DFT results

Crystal & System & Method & Remark & Ta 4f7/2 binding energy shift relative to the substrate peak [eV] & Initial-state contribution to the substrate-referenced tantalum 4f7/2 binding-energy shift [eV] & Ta 4f7/2 final-state shift vs. the substrate line [eV] \\
\hline
clean cubic TaN(100) in a distorted geometry & surface Ta atom (bonded to 5 N, and to F of the adsorbate; 0.7 Å below the adsorbate-free surface's top heavy atom; one of 3 alike) beside reacted MoF6 (split into F5Mo (on N and Ta) and F (on Ta)), adsorbed at a surface density of 0.65 × 10¹⁴ per cm² & r²SCAN ΔSCF on r²SCAN+rVV10 geometries & its lab check passed, but had no case like this; the thin slab distorts; the surface is metastable, as it has a lower form; the slab is probably too thin, so it may be 0.4 eV off; other products may be lower & 0.08 & 0.00 & 0.08 \\